First-principles data

DFT (r2SCAN) run on magnesium tin sulfide (MgSnS2) [Pmmm] finished: lattice parameter a = 3.827 Å, unit cell dimension b = 5.614 Å, unit-cell edge length c = 11.89 Å
DFT-PBEsol run on Ru3Rh [P-6m2], Co substituting for Rh (site 2 of 2), 16.7% Co (remark: doubtful) finished: net magnetic moment of the simulation cell (spin only) = 1.085 μ_B
DFT-PBEsol run on YPdGa [Pnma], (001) surface, 3.8 Å film finished: density of electronic states g(E) within roughly 0.2 eV on either side of the Fermi level = 0.792 states/eV per atom
PET-OMat-S (machine-learned potential) run on Ni2CoIn2 intermetallic [P-3m1] finished: cell volume per atom = 16 Å3/atom